Calculations on hexagonal SrPdNi₄ (space group No. 187) with optB86b-vdW yield a density of states within about 0.2 eV of the Fermi level of 1.157 states/eV per atom, a spin polarisation near the Fermi level of -46.81 % and a largest spin moment on one atom of 0.515 μB. Calculations on hexagonal CaPdP (space group No. 194) with DFT (r2SCAN) yield a density of states within about 0.2 eV of the Fermi level of 0.570 states/eV per atom, a Drude plasma energy (mean over directions) of 5.226 eV, a Drude plasma energy (in the basal plane) of 6.303 eV, a Drude plasma energy (along c) of 1.571 eV, a resistivity times mean free path, ρλ (mean over directions) of 13.84 10⁻¹⁶ Ω m² and a resistivity times mean free path, ρλ (in the basal plane) of 10.19 10⁻¹⁶ Ω m². Calculations on monoclinic NbTi₃C₂ (space group No. 6) with r2SCAN+SOC yield a density of states within about 0.2 eV of the Fermi level of 0.685 states/eV per atom. With DFT-PBEsol, we obtain for trigonal CoIr₂Si₆ (space group No. 164) a density of states within about 0.2 eV of the Fermi level of 0.325 states/eV per atom. With DFT (LDA), we obtain for tetragonal Ta₂Au (space group No. 140) (at the lattice parameters of Zr₂Au) a density of states within about 0.2 eV of the Fermi level of 1.101 states/eV per atom. Calculations on trigonal Pd₂Ga₂Al (space group No. 164) with GAM yield a density of states within about 0.2 eV of the Fermi level of 0.266 states/eV per atom. With DFT (r2SCAN), we obtain for hexagonal HfZr₂ (space group No. 191) a density of states within about 0.2 eV of the Fermi level of 0.707 states/eV per atom and a mean Fermi velocity of 3.769 10⁵ m/s. With r2SCAN+rVV10, we obtain for tetragonal Sc₃Ru₂Pt (space group No. 123) a density of states within about 0.2 eV of the Fermi level of 0.389 states/eV per atom.